{"compound": "bare, distorted (100) surface of cubic TaN", "system": "surface Ta atom (bonded to 5 N, and to N of the adsorbate; 0.3 Å below the adsorbate-free surface's top heavy atom) beside intact adsorbed NO, adsorbed at an areal density of 0.65/nm²", "method": "PBEsol ΔSCF on r2SCAN+rVV10 geometries", "remark": "its lab check passed, but had no case like this; the thin slab distorts; the surface is metastable, as it has a lower form; the slab is probably too thin, so it may be 0.4 eV off; a bond of the surface opens", "Ta 4f7/2 binding energy shift relative to the substrate peak [eV]": 0.01}